DFT results

With diffusion Monte Carlo on cohesion (with LDA's fixed nodes), we obtain for two-layer pseudowollastonite (calcium metasilicate) a DMC cohesive energy of 6.24 eV atom⁻¹.

With diffusion Monte Carlo on cohesion (with LDA's fixed nodes), we obtain for tetragonal LiBeP (space group No. 129) a DMC cohesive energy of 3.43 eV atom⁻¹.

Calculations on tetragonal MgBeSe₂ (space group No. 122) with diffusion Monte Carlo on cohesion (with LDA's fixed nodes) yield a DMC cohesive energy of 3.72 eV atom⁻¹.

Calculations on rhombohedral potassium hexafluoroarsenate (space group No. 148) with diffusion Monte Carlo on cohesion (with LDA's fixed nodes) yield a DMC cohesive energy of 3.84 eV atom⁻¹.

With diffusion Monte Carlo on cohesion (with LDA's fixed nodes), we obtain for rhombohedral sodium azide (space group No. 166) a DMC cohesive energy of 3.87 eV atom⁻¹.

With diffusion Monte Carlo on cohesion (with LDA's fixed nodes), we obtain for monoclinic MgZr₂O₅ (space group No. 15) a DMC cohesive energy of 6.94 eV atom⁻¹.

With diffusion Monte Carlo on cohesion (with LDA's fixed nodes), we obtain for triclinic hilgardite (Ca₂B₅O₉Cl·H₂O) (space group No. 1) a DMC cohesive energy of 6.00 eV atom⁻¹.

Calculations on Sr2H2ICl (space group P4mm) with diffusion Monte Carlo on cohesion (with LDA's fixed nodes) yield a DMC cohesive energy of 3.40 eV atom⁻¹.

With diffusion Monte Carlo on cohesion (with LDA's fixed nodes), we obtain for monoclinic Sr₂P₂S₆ (space group No. 14) a DMC cohesive energy of 4.10 eV atom⁻¹.

With diffusion Monte Carlo on cohesion (with LDA's fixed nodes), we obtain for ilmenite-type LiAsO3 (space group R-3) a DMC cohesive energy of 4.38 eV atom⁻¹.

Calculations on chalcopyrite BeSiAs₂ (space group No. 122) with diffusion Monte Carlo on cohesion (with LDA's fixed nodes) yield a DMC cohesive energy of 3.77 eV atom⁻¹.

Experimentally, NaClO4 (Cmcm) has a cohesive energy of 2.818 eV per atom. With diffusion Monte Carlo on cohesion (with LDA's fixed nodes), we obtain for orthorhombic sodium perchlorate (space group No. 63) a DMC cohesive energy of 2.79 eV atom⁻¹.